DFT results

Task: estimate the harmonic transition-state theory on optB88-vdW//rev-vdW-DF2 result for the splitting of surface-bound CH3C(O)2CHC(CH3)O into surface-bound acac and one O adatom on the (10-15) face of ruthenium (acac: acetylacetonate) (remark: the same calculation in rev-vdW-DF2 missed its lab check on barriers).
Answer: base-10 logarithm of the forward reaction rate constant in s⁻¹ at 200 °C 8.8, base-10 logarithm of the forward reaction rate constant in s⁻¹ at 300 °C 9.7, base-10 logarithm of the forward reaction rate constant in s⁻¹ at 400 °C 10.3 and common logarithm of the rate constant of the back reaction in s⁻¹ per site, at 300 °C and unit coverages -0.5

Q: What does harmonic transition-state theory on RPBE//rev-vdW-DF2 give for the dissociation of adsorbed MoF2 into adsorbed MoF and F on C-precovered Mo(110) (10.7 C atoms per nm²) (supercell area of 1.12 nm²) (remark: the surface itself rearranges; the layer rearranges into a higher form than its reference, and a lower one may exist; the layer has a lower arrangement that the search missed; may include a further rebuilding of the surface; the saddle is mainly another motion than the bond's breaking)?
A: The base-10 logarithm of the forward reaction rate constant in s⁻¹ at 200 °C is 10.3, the base-10 logarithm of the forward reaction rate constant in s⁻¹ at 300 °C is 10.7 and the base-10 logarithm of the forward reaction rate constant in s⁻¹ at 400 °C is 11.1.

Q: What does harmonic transition-state theory on optB88-vdW//rev-vdW-DF2 give for the reaction Ru(Me-amd)* + H* → Ru* + HMe-amd* on Al-terminated RuAl(100) (HMe-amd: N,N'-dimethylacetamidine, Me-amd: N,N'-dimethylacetamidinate) (remark: the same calculation in rev-vdW-DF2 missed its lab check on barriers; the saddle is only one stage's, and another may be higher; a lower path, on which other bonds change too, may exist; DFT didn't follow the whole path)?
A: The log10 of the forward rate constant in s⁻¹ at 200 °C, per site at unit coverages is -1.6, the log10 of the forward rate constant in s⁻¹ at 300 °C, per site at unit coverages is 0.9, the log10 of the forward rate constant in s⁻¹ at 400 °C, per site at unit coverages is 2.6 and the common logarithm of the rate constant of the back reaction in s⁻¹ per site, at 300 °C and unit coverages is 2.0.

Task: estimate the harmonic transition-state theory on rev-vdW-DF2 result for CHCH2OH* → CCH2OH* + H* on Co(0001) (remark: this method missed its lab check on barriers).
Answer: base-10 logarithm of the forward reaction rate constant in s⁻¹ at 200 °C 11.8, base-10 logarithm of the forward reaction rate constant in s⁻¹ at 300 °C 12.1, base-10 logarithm of the forward reaction rate constant in s⁻¹ at 400 °C 12.3 and common logarithm of the rate constant of the back reaction in s⁻¹ per site, at 300 °C and unit coverages 7.8

Task: estimate the harmonic transition-state theory on RPBE//rev-vdW-DF2 result for the reaction AlH3(N(CH3)3)* → AlH2(N(CH3)3)* + H* on Al/Ni-terminated NiAl(110) precovered with 12.8 Al per nm² (supercell area of 0.94 nm²) (remark: may be too fast, as any rise to the separated fragments isn't counted).
Answer: base-10 logarithm of the forward reaction rate constant in s⁻¹ at 200 °C 11.1, base-10 logarithm of the forward reaction rate constant in s⁻¹ at 300 °C 11.5, base-10 logarithm of the forward reaction rate constant in s⁻¹ at 400 °C 11.8 and reactive sticking coefficient at 300 °C (log10) -3.0

Q: What does harmonic transition-state theory on r²SCAN+rVV10//rev-vdW-DF2 give for the surface reaction cyclo[C(CH2CH3)(SiI)CHCHCHCH]* → cyclo[C(CH2CH3)(Si)CHCHCHCH]* + I* on a CsCl-type RuSi(110) surface terminated by both Ru and Si (remark: the same calculation in rev-vdW-DF2 missed its lab check on barriers; close to its periodic image, so may depend on the cell's size; DFT didn't follow the whole path)?
A: The base-10 logarithm of the forward reaction rate constant in s⁻¹ at 200 °C is 9.7, the base-10 logarithm of the forward reaction rate constant in s⁻¹ at 300 °C is 10.2, the base-10 logarithm of the forward reaction rate constant in s⁻¹ at 400 °C is 10.5 and the common logarithm of the rate constant of the back reaction in s⁻¹ per site, at 300 °C and unit coverages is 8.9.

Q: What does harmonic transition-state theory on rev-vdW-DF2 give for the surface step NH3* + Cl* ⟶ NH2* + HCl* on C54-type TiSi2(111) terminated by Si (remark: this method missed its lab check on barriers)?
A: The log10 of the forward rate constant in s⁻¹ at 200 °C, per site at unit coverages is 3.5, the log10 of the forward rate constant in s⁻¹ at 300 °C, per site at unit coverages is 5.2, the log10 of the forward rate constant in s⁻¹ at 400 °C, per site at unit coverages is 6.3 and the common logarithm of the rate constant of the back reaction in s⁻¹ per site, at 300 °C and unit coverages is 9.4.

Q: What does harmonic transition-state theory on optB88-vdW//rev-vdW-DF2 give for CH2CC* → CH2* + C2* on the N-terminated ε-TaN(10-11) surface (remark: the same calculation in rev-vdW-DF2 missed its lab check on barriers)?
A: The base-10 logarithm of the forward reaction rate constant in s⁻¹ at 200 °C is -1.0, the base-10 logarithm of the forward reaction rate constant in s⁻¹ at 300 °C is 1.6, the base-10 logarithm of the forward reaction rate constant in s⁻¹ at 400 °C is 3.3 and the common logarithm of the rate constant of the back reaction in s⁻¹ per site, at 300 °C and unit coverages is 0.5.

Q: What does harmonic transition-state theory on optB88-vdW//rev-vdW-DF2 give for the reaction AlCpI2* → AlI2* + (Cp)* on Al/Rh-terminated RhAl(110) (remark: the same calculation in rev-vdW-DF2 missed its lab check on barriers; close to its periodic image, so may depend on the cell's size; the barrier may be far too high, as the path may not begin at the reactant's lowest pose; only an estimate, as no saddle converged)?
A: The base-10 logarithm of the forward reaction rate constant in s⁻¹ at 200 °C is 2.9, the base-10 logarithm of the forward reaction rate constant in s⁻¹ at 300 °C is 5.0, the base-10 logarithm of the forward reaction rate constant in s⁻¹ at 400 °C is 6.4 and the reactive sticking coefficient at 300 °C (log10) is 0.0.

Q: What does harmonic transition-state theory on optB88-vdW//rev-vdW-DF2 give for the reaction Rh(CH2CHCCH2)(Cp)* → Rh(Cp)* + CH2CHCCH2* on Rh(211) (remark: the same calculation in rev-vdW-DF2 missed its lab check on barriers)?
A: The base-10 logarithm of the forward reaction rate constant in s⁻¹ at 200 °C is 12.4, the base-10 logarithm of the forward reaction rate constant in s⁻¹ at 300 °C is 12.5, the base-10 logarithm of the forward reaction rate constant in s⁻¹ at 400 °C is 12.5 and the common logarithm of the rate constant of the back reaction in s⁻¹ per site, at 300 °C and unit coverages is 11.0.

Task: estimate the harmonic transition-state theory on r²SCAN+rVV10//rev-vdW-DF2 result for CH2C(CH)CH2* decomposition to CH2C(C)CH2* + H* over Mo/N-terminated β-Mo2N(001) (remark: the same calculation in rev-vdW-DF2 missed its lab check on barriers; the program warned about an electronic state).
Answer: base-10 logarithm of the forward reaction rate constant in s⁻¹ at 200 °C 11.6, base-10 logarithm of the forward reaction rate constant in s⁻¹ at 300 °C 11.9, base-10 logarithm of the forward reaction rate constant in s⁻¹ at 400 °C 12.1 and common logarithm of the rate constant of the back reaction in s⁻¹ per site, at 300 °C and unit coverages 9.6

Q: What does harmonic transition-state theory on optB88-vdW//rev-vdW-DF2 give for the ALD surface step CoH* + H* → Co* + H2* on the Al/Co-terminated CoAl(110) slab (remark: the same calculation in rev-vdW-DF2 missed its lab check on barriers; the program warned about an electronic state; probably too high; only an estimate, as no saddle converged)?
A: The log10 of the forward rate constant in s⁻¹ at 200 °C, per site at unit coverages is 5.5, the log10 of the forward rate constant in s⁻¹ at 300 °C, per site at unit coverages is 7.5, the log10 of the forward rate constant in s⁻¹ at 400 °C, per site at unit coverages is 8.8 and the common logarithm of the rate constant of the back reaction in s⁻¹ per site, at 300 °C and unit coverages is 12.7.